With r²SCAN molecular dynamics, we obtain for the recoil ejection of S from the surface of molybdenum (110) (clean starting surface, added sulfur coverage 14.3 nm⁻²) (one trajectory with 6.231 eV imparted along the outward normal to the topmost atom, S, held to the surface by 1 S-Mo bond, 0.84 nm² surface cell at 0 K) a restoring force on S at 8.89 fs of 3.45 eV/Å, a restoring force on S at 19.31 fs of 2.64 eV/Å, a restoring force on S at 31.59 fs of 2.00 eV/Å, a restoring force on S at 45.98 fs of 1.48 eV/Å, a restoring force on S at 65.74 fs of 1.01 eV/Å and a restoring force on S at 92.46 fs of 0.54 eV/Å.